Calculated properties

With r²SCAN, we obtain for TiN [Fm-3m] (uniaxial tension along [111] superimposed on a constant hydrostatic tensile stress of 2 GPa, other stress components relaxed, stress and strain relative to the hydrostatic state) a lowest phonon frequency (over a small supercell's wavevectors without the translations, negative if imaginary, at 10% tensile strain) of 2.76 THz and a lowest phonon frequency (over a small supercell's wavevectors without the translations, negative if imaginary, at 12.5% tensile strain) of 1.79 THz.
Calculations on wurtzite Al0.75Sc0.25N with Y on 8.33% of the cation sites ((0001) film at -2% biaxial strain, one quasi-random Al32Sc12Y4N48 cell, single domain) with r²SCAN (remark: the same calculation in r2SCAN+rVV10 missed its lab check) yield a piezoelectric constant d33,f of a clamped film (along its normal) of 6.81 pm/V.
With r²SCAN on r²SCAN+rVV10 geometries, we obtain for a surface Ru atom (bonded to 9 Ru, and to S of the adsorbate; 1.1 Å below the adsorbate-free surface's top heavy atom) beside intact adsorbed BuSH on Ru(0001), with a quarter layer of O in hcp hollows (2×2) (coverage 0.99 per nm²) a Bader charge of Ru (ground state) of 0.04 e and a Bader charge of Ru (with the core hole, counting its charge) of -0.25 e.
With r²SCAN-D4//ωB97X-D3(BJ), we obtain for gaseous HfCpF (name: (cyclopentadienyl)fluorohafnium) an electronic energy of the triplet relative to the singlet of -0.01 eV.
With r²SCAN on HSE06 geometries, we obtain for the Ti–vacancy complex (Ti(Si)–V(C)) in 4H-SiC [P6_3mc] (4H polytype, charge +1, spin 1/2, on the hexagonal site of C and the quasi-cubic site of Si, about Cs symmetry, nucleus: Ti with 3 C at 2.00 to 2.13 Å, part of the defect and with the most spin) a net spin on the atom (in its Voronoi cell) of 0.402 electrons.
With r²SCAN+rVV10, we obtain for the etch step (*O)2Si(CH3)2 + HF(g) + HF(g) → (*O)2SiF(CH3) + CH4(g) + HF(g) (HF replacing CH3, with a second HF as the proton's relay) on amorphous SiO2 with 4.1 Si-CH3 per nm² (at the Si that starts bonded to O at 1.64, O at 1.65, C at 1.84 and C at 1.85 Å, whose 1.85 Å bond breaks, 1.45 nm² cell) (remark: one patch of a glass that a learned potential made; one site of one small amorphous model) a computed gap of the thin slab with its surface states (before the step) of 6.14 eV and a computed gap of the thin slab with its surface states (at the transition state) of 6.43 eV.
With r²SCAN, we obtain for an O atom (bonded to 1 In, 1 Ga and 2 Zn; to 1 Ga and 2 Zn without the defect; 3.95 Å from the defect) at an O vacancy holding one H (charge -1; as H on metal; the missing O was bonded to 3 Ga; nearest metals Ga at 1.9 Å, Ga at 2.4 Å, Ga at 2.5 Å, Ga at 2.7 Å and Zn at 3.4 Å) in amorphous phase of InGaZnO4 (3 K/ps quench) (remark: such values missed their lab check; a learned potential made the glass; it may ionize in a larger cell; metals trap two of the electrons, and in HSE06 such forms are almost never as stable as charge +1; the sign means little, as η is near 1) a quadrupole coupling C_Q of ¹⁷O of -2.13 MHz and a field-gradient asymmetry η of 0.91.
With r²SCAN+rVV10, we obtain for the H-terminated Si(110) surface, one H atop each top Si atom, after Br substitution of 2.4 H nm⁻² (simulation cell with a 1.25 nm² cross-section parallel to the surface) (remark: from a provisional projection) a mean Br-Si ICOHP (added Br bonded to 1 Si) of -5.97 eV and a mean Br-Si bond order ICOBI (added Br bonded to 1 Si) of 0.88.
Calculations on the layered Ruddlesden-Popper perovskite Ba3Zr2O7 ((001) film at +2% biaxial strain, space group Cmcm, the ideal Ruddlesden-Popper cell's axes a ≤ b) with PBEsol on r²SCAN+rVV10 geometries (remark: not checked against measurements) yield a mean Born effective charge of O along a of -2.78 e, a mean Born effective charge of O along b of -2.78 e and a mean Born effective charge of O along c of -2.89 e.
Calculations on the proton-assisted ligand exchange of aqueous [TeCl2(OH)2(H2O)] with Cl⁻ ([TeCl2(OH)2(H2O)] + Cl⁻ + H⁺ ⇌ [TeCl3(OH)(H2O)] + H2O) with ωB97M-V/SMD//B3LYP-D4 with no outer waters and a literature proton hydration energy (remark: not checked against measurements, and ωB97M-V/SMD's mean absolute error on binding constants is 8.1 log units) yield a log10 of the equilibrium constant at 25 °C of 1.2 and a standard Gibbs energy of reaction at 25 °C of -6.9 kJ/mol.
With rev-vdW-DF2, we obtain for an overlayer of SiH3 on the TiSi2(131) slab terminated by both Si and Ti atoms (Strukturbericht C54, bulk axes a < b < c) (1.11 nm² of surface per periodic cell) a work function (0.9 per nm²) of 4.60 eV, a mean Bader charge per adsorbate (0.9 per nm²) of -0.38 e, a work function (1.8 per nm²) of 4.73 eV, a mean Bader charge per adsorbate (1.8 per nm²) of -0.33 e, a work function (2.7 per nm²) of 4.78 eV and a mean Bader charge per adsorbate (2.7 per nm²) of -0.29 e.
Calculations on the Si interstitial in B-Ta2O5 (growth conditions chosen to minimise the dopant's formation energy, Si chemical potential -0.85 eV referenced to the element) with r²SCAN with HSE06 band edges (remark: a lower state may be missing; an unsure finite-size correction; not checked against measurements) yield a formation energy with Fermi level at valence band top (charge +4) of -13.19 eV and a formation energy with Fermi level in mid gap of -3.71 eV.
Calculations on the Ar–Ta pair (neutral atoms, isolated) (lowest-lying state found, unrestricted orbitals) with scalar-relativistic Hartree-Fock (remark: unlike r2SCAN's) yield a net number of unpaired spins (2.8 Å apart) of 5.
Calculations on one Hf atom on suspended single-layer 1T-PtSe2 with a closest-spaced pair of V_Se, one per face (at the preferred binding site) with r²SCAN+rVV10 (remark: a lower state that displaces an atom of the sheet isn't counted) yield a distance from the sheet's mid-plane of 0.23 Å, a Bader charge of Hf of 1.96 e, a Hirshfeld moment of Hf of 0.00 μB, a net spin moment of 0 μB, a shortest Hf-Pt distance of 2.40 Å and a shortest Hf-Se distance of 2.66 Å.
With HSE06 at r²SCAN's lattice, we obtain for the Nb–N complex (Nb(Hf)–N(i)) in m-HfO2 (C1-symmetric defect with net charge +4) a mean distance from N to 3 O neighbours (for the defect's N) of 1.399 Å.
Calculations on wurtzite AlN alloyed with Ca and Hf at 8.33% and 8.33% of the cation sites, respectively ((0001) layer biaxially strained by -3%, one Al40Ca4Hf4N48 quasirandom cell, no configurational averaging) with r²SCAN+rVV10 (remark: not checked against measurements) yield a static permittivity perpendicular to c (at fixed strain) of 8.44 and a static permittivity along c (at fixed strain) of 10.28.
With PBEsol, we obtain for B1-phase GaN with Si occupying 18.8% of the cation sites and 6.25% of the cation sites vacant for charge compensation (zero stress, one Ga36Si9N48 special quasirandom structure (SQS)) (remark: the same calculation in HSE06 missed its lab check) a computed band gap (counting any defect levels) of 1.23 eV.
With r²SCAN, we obtain for a Ga atom (bonded to 4 O; 2.81 Å from the defect) at an O vacancy (charge +2; the missing O was bonded to 1 In and 2 Ga; nearest metals Ga at 2.3 Å, Ga at 2.3 Å, Ga at 2.6 Å, Ga at 2.8 Å and In at 3.1 Å) in amorphous In-Ga oxide (In:Ga = 1:1) (remark: not checked against measurements; a learned potential made the glass; without the cell's charged background, about 0.2 eV higher per unit of positive charge; with the core hole its sign may differ) an initial-state Ga 1s binding-energy shift (relative to its element's mean in the defect-free film) of 0.52 eV and an initial-state Ga 1s binding-energy shift (relative to the same atom without the defect) of 0.08 eV.
Calculations on the reaction 1/2 Co2(CO)8(g) + 2/3 Si3H8(g) → CoSi2(s) + 4 CO(g) + 8/3 H2(g) with ωB97M-V with measured sublimation enthalpies and rev-vdW-DF2's formation energy of the solid (remark: this method missed its lab check) yield a reaction enthalpy at 298 K of -1.59 eV.
With r²SCAN+rVV10, we obtain for the etch step (*Ge)(*GeH)(*Si)Si(OH) + HF(g) + H2O(g) → (*Ge)(*GeH)(*Si)SiF + H2O(g) + H2O(g) (HF replacing OH, with H2O as the proton's relay) on Si0.5Ge0.5(100), with OH on each dimer's Si and H on its Ge, on alternate sides of the row (at the Si that starts bonded to O at 1.66, Si at 2.36, Ge at 2.40 and Ge at 2.47 Å, whose 1.66 Å bond breaks, 1.22 nm² cell) (remark: one random arrangement of the alloy) a change in the cell's outward dipole (after the step, with any gaseous product gone, from the surface before the step) of -0.12 e Å.
With transition-state theory on r²SCAN+rVV10, we obtain for the reaction C2H3O2* + H* → CH4 + CO2* at a full inhibitor layer of acetic acid (bound by AcOH + NH2* → C2H3O2* + NH3; 4.3 per nm²) on amorphous Si3N4, surface groups: 4.3 NH2/nm² + 4.3 NH/nm² (cell footprint 1.16 nm²) (remark: this method missed its lab check on layers' densities and losses; its edge-sharing tetrahedra may be unusually reactive; one patch of a glass that a learned potential made; the slab has a lower form; with estimated vibrations) a log10 of the prefactor of the forward reaction in s⁻¹ (250 °C) of 13.2 and a log10 of the rate constant of the forward reaction in s⁻¹ (250 °C) of -22.2.
With RPBE at r²SCAN's lattice, we obtain for O on As's site in CuAu-I ordered InGaAs2 [P-4m2] (In and Ga in alternate (001) planes (the real alloy is mostly random), charge +1, Cs symmetry, local vibrational mode: the highest of 2, mainly a stretch of Ga-O) a harmonic wavenumber (64-site cell, one k-point) of 426 cm-1.
With r²SCAN, we obtain for B on Ga's site next to interstitial F in wurtzite GaN [P63mc] (charge -1) (remark: such values missed their lab check, which had only other elements) an initial-state Ga 2p binding-energy shift from the perfect crystal (mean over 3 atoms 2.3 Å from the defect's centre) of -0.68 eV, an initial-state Ga 2p binding-energy shift from the perfect crystal (one atom 3.7 Å from the defect's centre) of -1.03 eV and an initial-state Ga 2p binding-energy shift from the perfect crystal (mean over 3 atoms 4.5 Å from the defect's centre) of -0.31 eV.
Calculations on a freestanding 1.48-nm-thick (110)-oriented thin film of RuAl [Pm-3m] (7-atomic-layer-thick film) with RPBE on rescaled r²SCAN geometries (remark: this method missed its lab check on elements' work functions) yield a work function of 4.57 eV.